First-principles data

hexagonal CaPtAs [P$\bar{6}$m2] / SG4 / DOS within ~0.2 eV of E$_F$ 0.513 states/eV per atom
Fe5Pt5Pd2 [C2/m], (100) surface, 6.0 Å film / r2SCAN meta-GGA / DOS within ~0.2 eV of E$_F$ 0.737 states/eV per atom / DOS spin polarization near E$_F$ -45.91 % / maximum atom-resolved spin moment 3.412 μ_B
tetragonal TiTaNbRh [P4mm] / DFT (PBEsol) / DOS within ~0.2 eV of E$_F$ 0.694 states/eV per atom / average Fermi velocity 3.879 10⁵ m/s / G$_{Hill}$ 70.20 GPa / isotropic Young's modulus in the Voigt–Reuss–Hill (VRH) scheme 188.4 GPa / C$_{11}$ 267.9 GPa / C$_{12}$ 191.8 GPa
rhombohedral YNiCuZn(11$\bar{2}$0) [R3m], 4.1 Å film / rMS-RPBEl / DOS within ~0.2 eV of E$_F$ 0.518 states/eV per atom
orthorhombic Pd$_2$Ge$_3$(001) [Pnma], 12.6 Å film / r2SCAN meta-GGA / DOS within ~0.2 eV of E$_F$ 0.304 states/eV per atom
orthorhombic HfPt$_3$Pd$_4$(010) [Immm], 8.0 Å film / TM / DOS within ~0.2 eV of E$_F$ 0.918 states/eV per atom
tetragonal Zr$_2$TaGe$_2$(100) [P4/mbm], 10.4 Å film / r2SCAN+SOC / DOS within ~0.2 eV of E$_F$ 0.745 states/eV per atom
Sc6Ga2N [Fm-3m], (111) surface, 5.0 Å film / HSEsol / DOS within ~0.2 eV of E$_F$ 1.020 states/eV per atom
Mg4Y3Cu2, (001) film, about 8 Å thick (on the ordered crystal's own axes) / DFT (PBEsol) / DOS within ~0.2 eV of E$_F$ 0.811 states/eV per atom
tetragonal Y$_2$RhSi$_2$(100) [P4/mbm], 6.5 Å film / N12 / DOS within ~0.2 eV of E$_F$ 0.872 states/eV per atom
cubic Cu$_3$Si(111) [Pm$\bar{3}$m], 4.2 Å film / HSE06 hybrid DFT / DOS within ~0.2 eV of E$_F$ 0.275 states/eV per atom
monoclinic Pd$_5$Ag$_2$(001) [C2/c], 10.7 Å film / HSE06 hybrid DFT / DOS within ~0.2 eV of E$_F$ 0.843 states/eV per atom
cubic Ti$_3$Zn$_2$N(001) [P4$_1$32], 6.8 Å film / DFT (PBEsol) / DOS within ~0.2 eV of E$_F$ 1.016 states/eV per atom
hexagonal Y$_3$PdIn$_2$Al$_3$ [P$\bar{6}$2m] / r2SCAN+SOC / DOS within ~0.2 eV of E$_F$ 0.287 states/eV per atom
orthorhombic WIrCo$_2$(110) [Cmcm], 9.1 Å film / r2SCAN+rVV10 / DOS within ~0.2 eV of E$_F$ 0.661 states/eV per atom / DOS spin polarization near E$_F$ -9.62 % / maximum atom-resolved spin moment 1.533 μ_B
A15 Cr(001), 6.2 Å film / DFT (PBEsol) / DOS within ~0.2 eV of E$_F$ 1.187 states/eV per atom
beta1-Ni$_3$Si(311), 4.2 Å film / r2SCAN+rVV10 / DOS within ~0.2 eV of E$_F$ 0.891 states/eV per atom
monoclinic TiCo$_2$NiSi$_2$(010) [P2$_1$/m], 5.4 Å film / HSE06 hybrid DFT / DOS within ~0.2 eV of E$_F$ 0.379 states/eV per atom
Ti$_2$NiAl$_3$, (10$\bar{1}$0) surface slab, about 9 Å thick (on the ordered crystal's own axes), with Pt for the outermost Al / DFT (PBEsol) / DOS within ~0.2 eV of E$_F$ 1.005 states/eV per atom / DOS spin polarization near E$_F$ -6.75 % / maximum atom-resolved spin moment 0.307 μ_B
tetragonal Ir$_2$PdGa$_3$(101) [P4/mmm], 14.0 Å film / r2SCAN meta-GGA / DOS within ~0.2 eV of E$_F$ 0.315 states/eV per atom
monoclinic Pd$_4$AuSn(100) [C2/m], 16.7 Å film / HSE06 hybrid DFT / DOS within ~0.2 eV of E$_F$ 0.333 states/eV per atom
MgPtIn, (110) surface slab, about 11 Å thick, with Cd for the outermost In / DFT (PBEsol) / DOS within ~0.2 eV of E$_F$ 0.449 states/eV per atom
hexagonal ScAuSn [P6$_3$mc] / r2SCAN meta-GGA / DOS within ~0.2 eV of E$_F$ 0.225 states/eV per atom
TiTe2 [R-3m], sheet, 1 layer / HSE06+D3(BJ) / DOS within ~0.2 eV of E$_F$ 0.312 states/eV per atom